WVZrC2 (R3m, #160); DFT (PBEsol); enthalpy of formation: -0.4 eV/atom